compound & symmetry & system & theory & remark & result & experimental value \\
\hline
orthorhombic La$_2$Cu$_3$Ga & Fmmm & - & rev-vdW-DF2 & doubtful: it includes the strain energy of another functional's geometry & ΔE$_f$ -0.33 eV atom⁻¹ & - \\
monoclinic Rh$_6$CuAl$_5$ & C2/m & neutral Rh$_\text{Al}$ center (site 1 of 3), 36-atom host supercell, chemical potentials taken from the elemental phases & MACE-MPA-0 (machine-learned potential) & - & formation energy E$_f$ 3.22 eV & - \\
monoclinic Ni$_2$Zr$_2$Ge$_3$ & P2$_1$/m & Mn$_\text{Ni}$ center, 1/8 substitution & DFT (PBEsol) & - & DOS within ~0.4 eV of E$_F$ 0.472 states/eV per atom & - \\
rhombohedral Li$_2$TlAsI$_6$ & R$\bar{3}$ & - & r2SCAN meta-GGA & - & volume 38.0 Å³ per atom & - \\
tetragonal Ta$_8$Zn (100) & I4/mmm & d$_{slab}$ = 9.6 Å & r²SCAN+SOC & - & DOS within ~0.2 eV of E$_F$ 0.755 states/eV per atom & - \\
AgZnTe2 & I-42d & - & DFT (PBEsol) & - & calculated VBM–CBM gap 0.00 eV & - \\
MoVS4 & Cm & sheet, 2 layers & r2SCAN meta-GGA & - & DOS within ~0.2 eV of E$_F$ 0.474 states/eV per atom & - \\
rhombohedral ScPdCuNi$_3$ & R3m & - & HSE06 hybrid DFT & doubtful: it includes the strain energy of another functional's geometry & E$_{mix}$ (ref. ScPdNi$_4$ and ScPdCu$_4$, both F$\bar{4}$3m) -2.359 meV/atom & - \\
MgPd$_3$P & - & (010) slab, ca. 8 Å thick, in the ordered crystal's own setting & OFR2 & - & work function φ 4.43 eV & - \\
CaCuAs & P31m & neutral As vacancy (next to 6 Ca and 3 Cu), 27-atom cell, from the pure elements & OFR2 & doubtful: it includes the strain energy of another functional's geometry & formation energy E$_f$ 3.61 eV & - \\
monoclinic Na$_5$GaGe$_2$ & P2$_1$/m & - & HSE06 hybrid DFT & - & calculated largest eigenvalue gap in the neighborhood of the Fermi level 0.394 eV; calculated E$_{LUMO}$ − E$_{HOMO}$ 0.394 eV & - \\
monoclinic Co$_2$IrPtAl$_{12}$ & Pm & - & r2SCAN meta-GGA & - & calculated VBM–CBM gap 0.00 eV & - \\
tetragonal Zr$_2$PtGe$_2$ & P4/mbm & - & r²SCAN+SOC & doubtful: it includes the strain energy of another functional's geometry & ΔE$_f$ -0.89 eV atom⁻¹ & - \\
monoclinic PdSnSe$_4$ & C2/m & 2D slab, thickness 1 layer & HSE06+D3 & - & cleavage energy E$_{cl}$ 0.31 J/m² & - \\
monoclinic HgSn$_3$SbAs (010) & P2$_1$/m & d$_{slab}$ = 4.1 Å & r2SCAN meta-GGA & doubtful & work function φ 4.47 eV & - \\
tetragonal Ba$_3$Fe$_2$SnO$_9$ & P4/mmm & Al$_\text{Fe}$ center, 1/4 substitution & r²SCAN+rVV10 & - & DOS within ~0.4 eV of E$_F$ 0.115 states/eV per atom; spin polarisation near the Fermi level 8.60 %; total spin magnetic moment of the cell 11 Bohr magnetons; largest atomic spin magnetic moment 3.590 Bohr magnetons & - \\
tetragonal TiPd$_{14}$Sn & P4/mmm & neutral Ti$_\text{Pd}$ center (site 3 of 5), 32 atoms/cell & r2SCAN meta-GGA & - & mean radial shift ⟨Δr⟩ of the defect's first neighbours (negative if inward) -0.035 Å; largest displacement of a host atom 0.058 Å & - \\
rhombohedral NaBi$_2$TaO$_6$ & R3 & neutral Ta$_\text{Na}$ center, 40 atoms/cell & r2SCAN meta-GGA & - & total spin magnetic moment of the cell 2 Bohr magnetons; largest atomic spin magnetic moment 0.984 Bohr magnetons & - \\
tetragonal Mg$_2$ZrRh (110) & P4mm & d$_{slab}$ = 6.9 Å & HSE06 hybrid DFT & doubtful: it includes the strain energy of another functional's geometry & surface energy per unit area 1.24 J/m² & - \\
rhombohedral Ti$_2$CoAl & R3m & - & MACE-MPA-0 (machine-learned potential) & doubtful: it relaxed to a cell whose proportions differ from the given one's by over 8% & stiffness matrix element C11 151.2 GPa; stiffness matrix element C12 74.90 GPa; stiffness matrix element C13 90.35 GPa; stiffness matrix element C33 170.0 GPa; stiffness matrix element C44 18.74 GPa & - \\
monoclinic TiAg$_2$Cu$_3$Al$_4$ & Cm & - & WC & - & DOS within ~0.2 eV of E$_F$ 0.524 states/eV per atom & - \\
tetragonal GeS$_2$ & I$\bar{4}$2d & - & r2SCAN meta-GGA & - & unit-cell edge length a 5.665 Å; c 9.031 Å & a = 5.48, c = 9.14 Å (II) \\
trigonal TaGe$_2$ & P3$_2$12 & - & SOGGA & - & DOS within ~0.4 eV of E$_F$ 0.320 states/eV per atom & - \\
orthorhombic LaCuO$_3$ & Pbcm & - & r2SCAN meta-GGA & - & electron effective mass m* 2.30 m_e & - \\